Computed values

formation of CH2CHCHC* and an adsorbed hydrogen atom from CH3CHCHC* on silicon-terminated C49-type TiSi2(021) (Miller indices for a < c < b) by optB88-vdW//rev-vdW-DF2 (remark: the same calculation in rev-vdW-DF2 missed its lab check) -> activation barrier from the adsorbed reactant 1.49 eV
Si0.5Ge0.5(100)-(2×1), with one H on each dimer atom, etch step Cl2(g) → Cl (on a further Ge) + Cl (on a further Si), with the surface's Ge-Si parted (the first reaction of Cl2 near the Ge-Si dimer bond of (*Si)2(*SiH)GeH), at a site where one Ge atom starts bonded to H at 1.54, Si at 2.40, Si at 2.41, Si at 2.44 Å, 1.22 nm² cell by HSE06-D3(BJ)//r2SCAN+rVV10 (remark: not checked against measurements; one random arrangement of the alloy) -> adsorption energy before reaction (negative if bound) -0.26 eV, reaction energy (from the separated reactants to the product) -3.24 eV
aminated monoclinic HfO2(001), with 3.8 bridging NH2 and 3.8 bridging OH per nm², surface N atom (bonded to 3 H and Hf; donating 2 H bonds to O; 0.9 Å above the adsorbate-free surface's top heavy atom) beside reacted acetic acid (split into C2H3O2 (on Hf) and H (on N)), coverage 0.95 per nm² by r2SCAN ΔSCF on r2SCAN+rVV10 geometries (remark: its lab check passed, but had no case like this; the surface is metastable, as it has a lower form; other products may be lower) -> core-level N 1s binding energy (from the vacuum level of the adsorbate-free surface, calibrated to one measured line) 404.29 eV
transition state of the gas-phase abstraction Rh(acac)(cod) + H → Rh(CH3C(O)CHC(CH2)O)(cod) + H2, doublet path; acac: acetylacetonate, cod: 1,5-cyclooctadiene by ωB97X-D3(BJ) -> C-H distance (breaking bond) 1.32 Å, C-H Mayer bond order (breaking bond) 0.51, H-H distance (forming bond) 0.96 Å, H-H Mayer bond order (forming bond) 0.48
the reaction cyclo[CH(SiI)CHCHCHCH]* → cyclo[CH(Si)CHCHCHCH]* + I* on Ru/Si-terminated CsCl-type RuSi(110) by rev-vdW-DF2 (remark: close to its periodic image, so may depend on the cell's size; the barrier may be far too high, as the path may not begin at the reactant's lowest pose; DFT didn't follow the whole path) -> I-Si distance in the transition state (breaking bond) 3.07 Å, magnitude of the transition state's imaginary frequency (rigid slab) 27 cm-1, net Bader charge on the adsorbate in the transition state -0.21 e, zero-point correction to the forward barrier -0.01 eV
Al(CH3CH(CH2)CH3)(acac) adsorbed on Al-terminated RuAl(100), acac: acetylacetonate by RPBE//rev-vdW-DF2 (remark: the same calculation in rev-vdW-DF2 missed its lab check) -> formation energy (against Al(s), CH4(g), H2O(g) and H2(g)) 7.09 eV
the reaction CH2CH* → CH2* + CH* on Si-terminated tetragonal WSi2(112) by rev-vdW-DF2 (remark: this method missed its lab check; the surface itself rearranges) -> activation barrier from the adsorbed reactant 0.81 eV
α-MoSi2, Mg atom occupying a Mo lattice site by DFT (r2SCAN) (remark: not checked against measurements) -> lowest principal value of the elastic dipole (positive if it expands the crystal) 7.0 eV, middle principal value of the elastic dipole (positive if it expands the crystal) 8.2 eV, highest principal value of the elastic dipole (positive if it expands the crystal) 8.2 eV
e + TaClBr4 → Br + TaClBr3+ + 2e (dissociative ionization, gas phase) by ωB97M-V//ωB97X-D3(BJ) (remark: not checked against measurements) -> thermochemical threshold energy at 0 K 9.76 eV
cyclo[CH2CH2CH2CH2CHCH]_ads → cyclo[CH2CH2CH2CHCHCH]_ads + H_ads at the cobalt (0001) surface by harmonic transition-state theory on r2SCAN+rVV10//rev-vdW-DF2 (remark: the same calculation in rev-vdW-DF2 missed its lab check on barriers) -> log10 of the forward rate constant in s⁻¹ (200 °C) 9.9, log10 of the forward rate constant in s⁻¹ (300 °C) 10.5, log10 of the forward rate constant in s⁻¹ (400 °C) 10.9, log10 of the backward rate constant in s⁻¹ (300 °C, per site at unit coverages) 8.3, log10 of the reaction probability per collision from the gas (300 °C) 0.0
a-Si3N4 surface bearing 4.3 NH2 groups and 4.3 NH groups per nm², reaction [C5H7O2]* + Ti(NMe2)4 → NMe2* + [C5H7O2]Ti(NMe2)3 (Ti(NMe2)4 = tetrakis(dimethylamido)titanium) at a full inhibitor layer of acetylacetone (enol) (bound by Hacac + NH2* → C5H7O2* + NH3; 3.4 per nm²), less one molecule per cell,, 1.16 nm² surface unit cell, gas-phase pressure of 10 Pa by transition-state theory on optB88-vdW//r2SCAN+rVV10 (remark: not checked against measurements; from a constrained structure, not a true saddle; its edge-sharing tetrahedra may be unusually reactive; one patch of a glass that a learned potential made; the final products' energy is unknown; the slab has a lower form; with estimated vibrations) -> log10 of the net rate per site in s⁻¹, ignoring competing reactions (150 °C) -40.0, log10 of the net rate per site in s⁻¹, ignoring competing reactions (250 °C) -33.2, log10 of the net rate per site in s⁻¹, ignoring competing reactions (350 °C) -28.5
P63mc 4H-SiC with 0.781% substitution of Si by B (3.8×10²⁰ cm⁻³), periodic neutral impurity centers of 3m symmetry, hexagonal site with a first shell of 4 C, pristine r2SCAN lattice vectors, non-SOC calculation by LAK on r2SCAN geometries (remark: not checked against measurements; another form is close in energy, and other methods may prefer it) -> shift of the valence band edge on doping (aligned at the host's cores) 0.084 eV, spectral weight kept by the valence band edge 83 %, share of the valence band edge on B 1.2 %, shift of the conduction band edge on doping (aligned at the host's cores) 0.026 eV, spectral weight kept by the conduction band edge 99 %, share of the conduction band edge on B 0.1 %
one ruthenium atom replacing a host atom in the outermost atomic plane of the stepped (321) face of molybdenum by r2SCAN+rVV10 on rescaled rev-vdW-DF2 geometries (remark: the same calculation in rev-vdW-DF2 missed its lab check on pure metals) -> substitution energy (Ru taken from solid Ru, Mo returned to solid Mo) -0.25 eV, segregation energy (from the like site 4.0 Å deep, negative if this site is favored) -0.78 eV
InGaZnO4 (P2/m, #10), vacancy-vacancy pair (V_O–V_In), in the cation-ordered cell, at the In site with 6 O nearest neighbours (average bond 2.19 Å) and the O site with 3 In and 1 Zn nearest neighbours (average bond 2.12 Å), spin moment 2 μB for charge +1 and 1 μB for charge 0 by HISS (remark: one charge is never the lowest (negative U); such values missed their lab check) -> vertical emission energy if radiative (electron capture at charge +1) 1.51 eV, vertical photoionization energy (hole release from charge +1) 2.53 eV
clean Ru(0001) vs. SiOCH modelled as methylated a-SiO2 with 2.8 Si-CH3/nm² and 1.4 OH/nm², initial uptake of RuO4 after the inhibitor C6H6 (100 Pa; a full layer wherever it stays), at 10 Pa precursor by transition-state theory on rev-vdW-DF2//r2SCAN+rVV10 (no better than guessing on published processes) (remark: this method missed its lab check on sticking probabilities; first steps on ideal surfaces, not a film's selectivity; one patch of a glass that a learned potential made; the slab may have a lower form; this approach missed its lab check on selectivity; uptake on Ru(0001) may be too high; uptake on SiOCH may be too low) -> log10 of the uptake rate on Ru(0001) over that on SiOCH (150 °C) 13.8
a-Al2O3 (7.2 OH/nm²), reaction OH* + PhCOOH → C7H5O2* + H2O (PhCOOH = benzoic acid), 1.11 nm² surface unit cell, gas-phase pressure of 10 Pa by transition-state theory on HSE06-D3(BJ)//r2SCAN+rVV10 (remark: r2SCAN+rVV10 missed its lab check on sticking probabilities; a lower path may exist; an unconfirmed saddle; includes a surface proton's move; one patch of a glass that a learned potential made; the slab has a lower form; with estimated vibrations) -> Arrhenius activation energy of the reaction from the adsorbed state (250 °C) 0.47 eV, log10 of the rate constant of the reaction from the adsorbed state in s⁻¹ (250 °C) 9.1
fcc-Ir Σ5 [001]/(210) STGB by LAK + Landauer transport (remark: the same calculation in r2SCAN missed its lab check) -> specific resistance 0.487 fΩ m², mean electron reflection probability 49.6 %, Landauer conductance per area 1.019 ×10¹⁵ S/m²
gaseous Ga(nPr)3 by PBE0-D3(BJ) -> dipole moment 0.22 D, HOMO energy -6.77 eV, theoretical HOMO-LUMO gap 6.29 eV, zero-point energy 734.3 kJ/mol, standard entropy at 298 K 507 J/(mol K), harmonic wavenumber of the strongest infrared band 3028 cm-1
reaction AlH(N(CH3)2)* → Al(N(CH3)2)* + H* on Al-terminated Al3Ta(110) by RPBE//rev-vdW-DF2 (remark: this method puts whole depositions too far uphill) -> reaction energy (each species adsorbed separately) 0.75 eV
AlN(10-10), with one OH on each top Al and one H on each top N, after adsorbing 4.3 HF per nm², removal of one surface atom as NH3(g), 0.93 nm² surface cell by rev-vdW-DF2//r2SCAN+rVV10 (remark: not checked against measurements; a rebuilt layer, which a real surface needn't reach; an upper bound; the starting surface has a lower form) -> removal energy (at the easiest site found, with any ligands taken from the surface) 0.56 eV
wurtzite Al0.75Sc0.25N:Hf with 12.5% cation-site substitution and 4.17% of cation sites vacant for charge compensation, zero external stress, random alloy modelled by one Al28Sc12Hf6N48 SQS, no domain walls by DFT (LDA) (remark: not checked against measurements) -> piezoelectric constant e33 3.58 C/m², piezoelectric constant e31 -0.77 C/m², piezoelectric constant e15 -0.17 C/m², piezoelectric constant e31,f of a clamped film -3.58 C/m²
Pt + Au system (two neutral atoms in free space), lowest electronic state found, relative to the separated-atom limit by scalar-relativistic Hartree-Fock (remark: not checked against measurements) -> interaction energy (1 Å apart) 346.9 eV, interaction energy (1.1 Å apart) 219.9 eV
the aqueous cleavage of the Si-O bond of Si(OSiH3)2(OH)-OSiH3 (a cluster model of SiO2) by HF2⁻, 3 further explicit waters, etchant at 1 mol/L, associative path by ωB97M-V/SMD//B3LYP-D4 (remark: this method missed its lab check) -> Gibbs energy of the reactant complex relative to the separated reactants (25 °C) 20.0 kJ/mol, Gibbs energy of the first transition state relative to the separated reactants (Si-F forms and 2 H transfers, 25 °C) 44.5 kJ/mol, Gibbs energy of the first intermediate relative to the separated reactants (adduct, 25 °C) 31.3 kJ/mol, Gibbs energy of the second transition state relative to the separated reactants (H transfer, 25 °C) 39.1 kJ/mol, Gibbs energy of the second intermediate relative to the separated reactants (adduct, 25 °C) 35.6 kJ/mol, Gibbs energy of the third transition state relative to the separated reactants (Si-O breaks, 25 °C) 43.7 kJ/mol
SrTiO3 (perovskite), (111) film clamped to the lattice of SrIrO3, space group Cc, pseudocubic axes a ≤ b ≤ c by DFT (LDA) (remark: the same calculation in PBEsol on the r2SCAN+rVV10 structure missed its lab check) -> optical permittivity along a 6.32, optical permittivity along b 6.28, optical permittivity along c 6.28